First-principles data

| Compound | System | Theory | Remark | Result |
|---|---|---|---|---|
| amorphous Ga-Zn oxide (Ga:Zn = 1:1) | nearest metal to an H on metal at an O vacancy holding one H (charge -1; with two electrons trapped on metals) | HSE06 ΔSCF on r2SCAN geometries | not checked against measurements; a learned potential made the glass; some sites may ionize in a larger cell; some sites aren't minima in HSE06; some sites include a lasting rearrangement of the glass | 1σ of the Zn 2p CLS (N = 11 sites with Zn as that atom) 0.32 eV |
| amorphous Ga-Zn oxide (Ga:Zn = 2:1) | metal with a share of the trapped electrons at interstitial H (charge -1; with two electrons trapped on metals) | LAK ΔSCF on r2SCAN geometries | not checked against measurements; a learned potential made the glass; some sites may ionize in a larger cell; some sites aren't minima in HSE06; most sites include a lasting rearrangement of the glass | 1σ of the Zn 2p CLS (N = 21 sites with Zn as that atom) 0.32 eV |
| amorphous mixed oxide of indium, gallium and zinc in the atomic proportions 2:1:1 | metal atom (of those within 4 Å) whose 1s level changes most at an O vacancy (charge +2) | HSE06 ΔSCF on r2SCAN geometries | not checked against measurements; a learned potential made the glass; some sites aren't minima in HSE06; most sites include a lasting rearrangement of the glass | 1σ of the Zn 2p CLS (N = 12 sites with Zn as that atom) 0.30 eV |
| amorphous mixed oxide of indium, gallium and zinc in the atomic proportions 4:1:1 | nearest metal to an H on metal at an O vacancy holding one H (charge -1; with two electrons trapped on metals) | r2SCAN ΔSCF | not checked against measurements; a learned potential made the glass; most sites may ionize in a larger cell; some sites include a lasting rearrangement of the glass; most sites are probably less stable than at charge +1 | 1σ of the Zn 2p CLS (N = 6 sites with Zn as that atom) 0.34 eV |